First-principles data

Task: estimate the r²SCAN+rVV10 result for the band of the antisymmetric Si-C stretch of CH3 bonded to Si (mixed with the rock of CH3 bonded to Si; 2 modes per cell) at the reacting site before the step O-SiMe3* + AlCl3 → O-AlCl2* + SiMe3Cl (earlier: SiMe3(NMe2) binds at O-H and loses NMe2 as HNMe2) on hydroxylated α-cristobalite SiO2(101) (single silanols, 4.9 OH/nm²) (1.6 nm² cell) (remark: less sure, as it couples to atoms that were held).
Answer: weight of the assigned motion in the band 40 %

Task: estimate the DFT-HSE06 result for O_i near the SiO2/Si(001) interface in model 3 (0.1 Å into the Si from interface 1, bonded to 2 Si at charge 0, bonded to 2 Si at charge -2) (remark: one site in one model; its rebonding leaves an atom further out short of a bond; this method missed its lab check).
Answer: one third of the trace of the 29Si hyperfine tensor A, atom with the most spin, charge state -1 -318.1 MHz

Q: What does harmonic transition-state theory on rev-vdW-DF2 give for the reaction Ir(EtCp)(cod)* + O* → Ir(cyclo[C(CHCH3)CHCHCHCH])(cod)* + OH* on Ir(211) (cod: 1,5-cyclooctadiene) (remark: this method missed its lab check on barriers; an adsorbate's ring lies on the surface, and has nearly left its metal; a lower path, on which other bonds change too, may exist; the barrier may be far too high, as the path may not begin at the reactant's lowest pose)?
A: The log10 k_fwd (s⁻¹ per site, unit coverages) at 200 °C is -4.5, the log10 k_fwd (s⁻¹ per site, unit coverages) at 300 °C is -1.3, the log10 k_fwd (s⁻¹ per site, unit coverages) at 400 °C is 0.9 and the common logarithm of the rate constant of the back reaction in s⁻¹ per site, at 300 °C and unit coverages is -9.3.

Q: What does DFT-HSE06 give for vacant N site near the junction of Si4O5N2 with the (001) surface of Si (3.0 Å into the amorphous Si4O5N2 from interface 2, at a site bonded to 3 Si) (remark: one site in one model; the defect moves or rebonds away from this site; its rebonding leaves an atom further out short of a bond; this method missed its lab check)?
A: The Et − Ev (0/-1), a-Si4O5N2 is 2.91 eV and the E_CBM(a-Si4O5N2) − ε(0/-1) is 3.09 eV.

Task: estimate the DFT-PBEsol result for the band of the in-plane vibration of H bonded to three Ru (the lower in wavenumber of 2 such; one mode per cell) at the reacting site after the step BH3 → BH2* + H* on clean Ru(0001) (1.0 nm² cell) (remark: such values missed their lab check in r2SCAN+rVV10; the product may have lower forms).
Answer: harmonic frequency 730 1/cm

Q: What does DFT-r2SCAN give for Zr on Hf's site next to interstitial H in HfO2 (Pca21) (charge +1, C1 symmetry, local vibrational mode: the highest of 3, mainly a stretch of O-H)?
A: The Δω_harm (H→D at the defect) is -973.3 1/cm, the harmonic H/D frequency ratio with the defect's H replaced by D is 1.375 and the ¹⁶O → ¹⁸O isotope shift of the harmonic frequency for an O atom 0.97 Å from the defect H atom is -11.1 1/cm.

Task: estimate the RPBE on rescaled r²SCAN geometries result for a free-standing 0.86 nm diameter [110] nanowire of Al3Ti (I4/mmm) (D022 structure, 20 atoms per repeat, as Al15Ti5).
Answer: max. site magnetic moment 1.34 Bohr magnetons, lowest site magnetic moment (largest moment taken as positive) -0.84 Bohr magnetons and signed sum of atomic magnetic moments in the 20-atom cell 1.11 Bohr magnetons

Task: estimate the r²SCAN on r²SCAN+rVV10 geometries result for a surface Si atom (bonded to 3 N, and to Cl of the adsorbate; 0.4 Å above the adsorbate-free surface's top heavy atom) beside reacted SiH2Cl2 (split into ClH2Si (on N) and Cl (on Si)) on bare β-Si3N4(10-10) (coverage 0.76 per nm²) (remark: other products may be lower).
Answer: atoms-in-molecules (AIM) charge on Si in the ground state 3.06 e and q_Bader(Si) with the core hole (hole charge included) 2.91 e

Q: What does DD-PBE0 on HSE06 geometries give for a bismuth-for-yttrium substitution in bixbyite yttrium oxide (charge -1, spin 1/2, on the Y site with 6 O at a mean 2.28 Å, about C3 symmetry, nucleus: O with 3 Y at 2.20 to 2.30 Å and 1 Bi at 2.37 Å, 2.37 Å from the atom with the most spin, mean of 3 alike) (remark: this charge is never the stable one)?
A: The isotropic hyperfine parameter a for ¹⁷O is -22.3 MHz, the ¹⁷O anisotropic hfi parameter (A∥ − a)/2 is -6.89 MHz, the ¹⁷O quadrupolar coupling constant CQ is -2.15 MHz and the local spin population from Voronoi analysis is 0.059 electrons.

Task: estimate the r²SCAN on r²SCAN+rVV10 geometries result for a Ga atom (in C4H10GaO; bonded to O and C, and to 2 O of the surface) of the adsorbed product of the step O-GaEt2* + N2O → O-GaEt(OEt)* + N2 (earlier: GaEt3 binds at O-H and loses Et as C2H6) on (010) β-Ga2O3 hydroxylated to 5.8 bridging and 5.8 terminal OH/nm² (coverage 0.73 per nm²) (remark: the product may have lower forms).
Answer: atoms-in-molecules (AIM) charge on Ga in the ground state 1.67 e, q_Bader(Ga) with the core hole (hole charge included) 2.01 e and core-hole-induced increase in the adsorbate's Bader electron count (overestimates CT) 0.31

Task: estimate the PBEsol ΔSCF on r²SCAN+rVV10 geometries result for a Zr atom (in C4H12N2Zr; bonded to 2 N, and to 4 O of the surface) of the adsorbed product of the step O-H* + O-Zr(NMe2)3* → (O)2Zr(NMe2)2* + HNMe2 (earlier: Zr(NMe2)4 binds at O-H and loses NMe2 as HNMe2) on OH-terminated m-ZrO2(-111) (4.5 bridging OH nm⁻²) (coverage 0.75 per nm²) (remark: its lab check passed, but had no case like this; its calibration, in a metal, may not carry over; the product may have lower forms; less sure for a transition metal in a compound).
Answer: BE(Zr 3d5/2) relative to E_vac of the surface prior to adsorption (single-line experimental calibration) 184.90 eV

Task: estimate the DFT-r2SCAN result for boron trapped by the vanadium vacancy in trigonal divanadium nitride (P-31m) (B next to 1 N).
Answer: Bader charge on B -0.27 e and Bader atomic volume of boron 9.2 Å^3

Task: estimate the r²SCAN+rVV10 result for the reaction InMe2* → InMe* + Me* (further dissociation; following InMe3 → InMe2* + Me*; the grafted In is bonded to two Ge of the surface) on bare Ge(100), with buckled dimers (p(2×2)) (1.28 nm² cell).
Answer: formed C-Ge bond length in the final state (FS) 1.98 angstrom

Task: estimate the HISS result for an In vacancy with added 3 H near the interface of amorphous HfO2 on amorphous In2O3 (3.0 Å into the amorphous In2O3 from interface 1) (remark: one site in one model; the same calculation in HSE06 missed its lab check).
Answer: Et − Ev (+2/0), a-In2O3 1.84 eV

Task: estimate the DD-PBE0 on HSE06 geometries result for the yttrium–tungsten complex (Y_Hf–W_Hf) in HZO (Pc) (polar orthorhombic phase, Hf and Zr in alternate (001) planes, charge -1, spin 1, about C1 symmetry, nucleus: W with 7 O at 2.03 to 2.29 Å, part of the defect and with the most spin) (remark: transition-metal guests' couplings missed their lab check; the orbital term is left out, and may be large; the isotropic part lacks core polarization).
Answer: axial part b of the tungsten-183 hyperfine interaction (A∥ = a_iso + 2b) 9.40 MHz

Task: estimate the DFT-HSE06 result for an N vacancy near the Si3N4/GaN interface, polar faces of GaN (3.7 Å into the amorphous Si3N4 from interface 2, the N face, (000-1), of GaN against Si3N4, at a site bonded to 3 Si) (remark: one site in one model; includes a wider rearrangement of the stack; not converged with the cell's size; this method missed its lab check).
Answer: effective correlation energy U for defect charge q = +2 0.02 eV